Simulation summary

CsSrAs in P4/nmm, No. 129
functional: r2SCAN
effective mass of electrons: 0.25 mₑ

ZnPSeS2 in P-1, No. 2
functional: rVV10
effective mass of electrons: 0.22 mₑ

AgYS2 in I41/amd, No. 141
functional: optB88-vdW
effective mass of electrons: 0.26 mₑ

Se5S3 in P1, No. 1
functional: rVV10
remark: doubtful
effective mass of electrons: 0.61 mₑ

Cs2TeO4 in I4/mmm, No. 139
functional: PBEsol
effective mass of electrons: 0.74 mₑ

CaTlO6Br in P312, No. 149
functional: LDA
effective mass of electrons: 0.40 mₑ

HfSnGe2O8 in C2/m
functional: r2SCAN
effective mass of electrons: 0.31 mₑ

BaSrZnO2Br2 in Cm, No. 8
functional: r2SCAN
effective mass of electrons: 0.39 mₑ